Calculated properties

Pt2 Si1 (P31m), Zn_Pt (4-fold site), 1 of 18 replaced
functional: optB88-vdW
remark: doubtful: it includes the strain energy of another functional's geometry
substitution energy: 0.95 eV